DFT results

Zn and Zr co-doped wurtzite GaN (16.7% and 16.7% of cation sites, respectively), (0001) epitaxial film, -2% biaxial strain, alloy modeled by one Ga₃₂Zn₈Zr₈N₄₈ SQS, polarization reversal of 48 formula units along the lowest path found without constraints
functional: HSE06 on r²SCAN+rVV10 geometries
computed band-gap energy (at the transition state): 2.7 eV

ZnO in the NaCl (B1) structure containing 16.7% lithium and 16.7% gallium on the metal sites, 0 GPa, Zn₃₂Li₈Ga₈O₄₈ quasirandom supercell, single configuration
functional: HSE06 on r²SCAN+rVV10 geometries
remark: this method missed its lab check
computed band-gap energy (counting any defect levels): 3.1 eV

m-ZrO₂ (space group P21/c) with Al substituting 12.5% of the cations, 3.12% of the O sites vacant for charge compensation and the dopants clustered on adjacent sites, fully relaxed Zr₂₈Al₄O₆₂ supercell
functional: hybrid DFT (HSE06)
remark: not checked against measurements
computed band-gap energy (counting any defect levels): 5.2 eV

In and Gd co-doped wurtzite AlN (16.7% and 16.7% of cation sites, respectively), 0 GPa, one Al₃₂In₈Gd₈N₄₈ quasirandom supercell, lowest of the unconstrained ferroelectric switching paths found, 48 formula units
functional: HSE06 on r²SCAN+rVV10 geometries
remark: 4f levels left out
computed band-gap energy (at the transition state): 3.2 eV

Be and Zr co-doped wurtzite AlN (12.5% and 12.5% of cation sites, respectively), 0 GPa, one Al₃₆Be₆Zr₆N₄₈ quasirandom supercell, lowest of the unconstrained ferroelectric switching paths found, 48 formula units
functional: HSE06 on r²SCAN+rVV10 geometries
computed band-gap energy (at the transition state): 3.1 eV

BaTiO₃ (perovskite, 8 f.u. cell, 1 Zn in place of Ba), space group P4mm, zero stress
functional: DFT (LDA)
remark: not checked against measurements
computed band-gap energy: 1.7 eV

polar orthorhombic HfO₂ (S.G. 29, Pca21), 1.56% O site vacancies, uncompensated, epitaxially constrained to the polar phase's 0% biaxially strained (001) plane, in its own most stable orientation, Hf₃₂O₆₃ cell
functional: DFT (r2SCAN)
remark: not checked against measurements
computed band-gap energy (counting any defect levels): 2.1 eV

polar orthorhombic ZrO₂ (space group 29) with cation-site Zn at 3.12% and compensating O vacancies on 1.56% of the O sublattice, (111) epitaxial film, biaxial strain of +2%, alloy modelled by one Zr₃₁ZnO₆₃ SQS, spatially uniform switching where the spacer layers turn polar and the polar layers turn into spacers
functional: HSE06 on r²SCAN+rVV10 geometries
computed band-gap energy (at the transition state): 5.3 eV

non-polar orthorhombic (Pbcn) HfO2 with S on 6.25% of the anion sites, fully relaxed Hf₃₂O₆₀S₄ supercell
functional: HSE06 on r²SCAN+rVV10 geometries
remark: not checked against measurements
computed band-gap energy (counting any defect levels): 4.7 eV

perovskite BaTiO3 with 4 Na for Ba and 4 Ta for Ti in 8 formula units, one quasi-random cell, stress-free, space group Cc
functional: DD-PBE0 on r²SCAN+rVV10 geometries
remark: not checked against measurements
computed band-gap energy: 3.6 eV

polar orthorhombic (Pca21) HfO₂ with Gd on 12.5% of the cation sites and F on 6.25% of the anion sites, 0 GPa, Hf₂₈Gd₄O₆₀F₄ quasirandom supercell, single configuration
functional: DFT (r2SCAN)
remark: not checked against measurements; 4f levels left out
computed band-gap energy (counting any defect levels): 4.9 eV

Mg- and Nb-codoped o-ZrO₂ (Pca2₁), Mg at 3.12% and Nb at 6.25% of the cation sublattice, fully relaxed, one Zr₂₉Nb₂MgO₆₄ SQS, uniform switching through the tetragonal P4_2/nmc structure
functional: HSE06 on r²SCAN+rVV10 geometries
computed band-gap energy (at the transition state): 4.9 eV

vertical stack of monolayer HfSe₂ (top) and polar monolayer CuBiP₂Se₆ (bottom), √3×√3/1×1 supercell, twist angle 30°, polar layer strained to match, its polarization pointing away from HfSe₂, which is on its Cu-free side
functional: HSE06 on r²SCAN+rVV10 geometries
remark: not checked against measurements
computed band-gap energy: 1.3 eV

Ca and Si co-doped wurtzite AlN (16.7% and 16.7% of cation sites, respectively), (0001) epitaxial film, +3% biaxial strain, alloy modeled by one Al₃₂Ca₈Si₈N₄₈ SQS, polarization reversal of 48 formula units along the lowest path found without constraints
functional: HSE06 on r²SCAN+rVV10 geometries
computed band-gap energy (at the transition state): 3.5 eV

ZrO₂ in the centrosymmetric, antipolar orthorhombic Pbca structure, coherent with the (101) plane of the polar phase at +2% biaxial strain, in its own most stable orientation
functional: HSE06 on r²SCAN+rVV10 geometries
remark: not checked against measurements
computed band-gap energy: 5.3 eV

w-ZnO with 4.17% Ga and 2.08% compensating vacancies on the cation sublattice, 0 GPa, Zn₄₅Ga₂O₄₈ quasirandom supercell, single configuration
functional: DFT (LDA)
remark: the same calculation in HSE06 missed its lab check
computed band-gap energy (counting any defect levels): 0.7 eV

Se-doped layered hexagonal ZnO, held flat, with Se on 8.33% of anion sites, fully relaxed Zn₄₈O₄₄Se₄ supercell
functional: HSE06 on r²SCAN+rVV10 geometries
remark: this method missed its lab check
computed band-gap energy (counting any defect levels): 2.3 eV

B3-type GaN with cation-site occupancies of 16.7% Sr and 16.7% Sn, 0 GPa, Ga₃₂Sr₈Sn₈N₄₈ quasirandom supercell, single configuration
functional: HSE06 on r²SCAN+rVV10 geometries
remark: this method missed its lab check
computed band-gap energy (counting any defect levels): 1.4 eV

(100) TiO₂/GeO₂ SL (anatase), 2 and 1 cation planes in turn, stress-free, space group Imma
functional: HSE06 on r²SCAN+rVV10 geometries
remark: not checked against measurements
computed band-gap energy: 4.1 eV

La- and Ta-codoped o-ZrO₂ (Pca2₁), La at 6.25% and Ta at 6.25% of the cation sublattice, (001) film, -2% biaxial strain, Zr₂₈La₂Ta₂O₆₄ SQS cell, homogeneous polarization switching via the tetragonal phase
functional: HSE06 on r²SCAN+rVV10 geometries
computed band-gap energy (at the transition state): 5.4 eV

perovskite CaTiO₃ with 1 K for Ca and 1 Nb for Ti per 8 formula units, SQS, no configurational averaging, zero stress, space group: P1
functional: HSE06 on r²SCAN+rVV10 geometries
remark: not checked against measurements
computed band-gap energy: 3.8 eV

polar orthorhombic (Pca21) ZrO2 with Lu on 6.25% of the cation sites and compensating vacancies on 1.56% of the O sites, (001) film at -2% biaxial strain, one quasi-random Zr30Lu2O63 cell, uniform polarization reversal with the polar and spacer layers swapping roles
functional: HSE06 on r²SCAN+rVV10 geometries
computed band-gap energy (at the transition state): 5.2 eV

tetragonal Hf₀.₅Zr₀.₅O₂:S (P42/nmc), 1.56% anion-site substitution, 0 GPa, Hf₁₆Zr₁₆O₆₃S quasirandom supercell, single configuration
functional: hybrid DFT (HSE06)
remark: not checked against measurements; the tetragonal cell is distorted, and is tetragonal only on average
computed band-gap energy (counting any defect levels): 4.9 eV

Y,Nb:HfO₂, orthorhombic Pbcn, 6.25% Y + 6.25% Nb on cation sites, on a (001) polar-phase template at -2% epitaxial strain, in its own energetically favored orientation, one Hf₂₈Y₂Nb₂O₆₄ quasirandom configuration
functional: DFT (PBEsol)
remark: not checked against measurements
computed band-gap energy (counting any defect levels): 3.7 eV

Y-doped tetragonal HfO₂ (P42/nmc, 6.25% cation substitution, 1.56% of O sites vacant for charge compensation) with dopants sequentially filling adjacent cation planes perpendicular to the b axis of the polar phase, fully relaxed Hf₃₀Y₂O₆₃ supercell
functional: DFT (PBEsol)
remark: not checked against measurements; the tetragonal cell is distorted, and is tetragonal only on average; the atoms moved further after the cell was relaxed, which leaves some stress
computed band-gap energy (counting any defect levels): 4.2 eV

Hf₀.₅Zr₀.₅O₂ in the centrosymmetric, antipolar orthorhombic Pbca structure, on a (101) polar-phase template at -1% epitaxial strain, in its own energetically favored orientation, one Hf₁₆Zr₁₆O₆₄ quasirandom configuration
functional: HSE06 on r²SCAN+rVV10 geometries
remark: not checked against measurements
computed band-gap energy: 5.7 eV

Ca-Ti co-doped h-BN-like GaN (16.7% Ca, 16.7% Ti of cation sites), constrained to be planar, in-plane lattice fixed to that of wurtzite (0001) at +2% biaxial strain, one Ga₃₂Ca₈Ti₈N₄₈ special quasirandom structure
functional: DFT (r2SCAN)
remark: the same calculation in HSE06 missed its lab check
computed band-gap energy (counting any defect levels): 1.3 eV

layered hexagonal (held flat) AlN with Y on 25% of the cation sites, with the dopants confined to every second basal plane, stress-free, Al36Y12N48 cell
functional: HSE06 on r²SCAN+rVV10 geometries
remark: this method missed its lab check
computed band-gap energy (counting any defect levels): 2.8 eV

rock salt AlN with B on 8.33% of the cation sites and La on 8.33% of the cation sites, stress-free, one quasi-random Al40B4La4N48 cell
functional: DFT (PBEsol)
remark: the same calculation in HSE06 missed its lab check
computed band-gap energy (counting any defect levels): 2.8 eV

polar orthorhombic ZrO₂ (space group 29) with cation-site Nd at 6.25% and compensating O vacancies on 1.56% of the O sublattice, on a (111) polar-phase template at 0% epitaxial strain, in its own energetically favored orientation, one Zr₃₀Nd₂O₆₃ quasirandom configuration
functional: HSE06 on r²SCAN+rVV10 geometries
remark: not checked against measurements; 4f levels left out
computed band-gap energy (counting any defect levels): 4.8 eV

Ba,Ta co-doped antipolar orthorhombic Pbca Hf₀.₅Zr₀.₅O₂ with 6.25% Ba and 12.5% Ta on the cation sites, 0 GPa, Hf₁₃Zr₁₃Ta₄Ba₂O₆₄ quasirandom supercell, single configuration
functional: DFT (PBEsol)
remark: not checked against measurements
computed band-gap energy (counting any defect levels): 2.9 eV

polar orthorhombic HfO₂ (space group 29) with cation-site Gd at 6.25% and compensating O vacancies on 1.56% of the O sublattice, (111) film, +1% biaxial strain, Hf₃₀Gd₂O₆₃ SQS cell, homogeneous polarization switching via the tetragonal phase
functional: HSE06 on r²SCAN+rVV10 geometries
remark: 4f levels left out
computed band-gap energy (at the transition state): 5.2 eV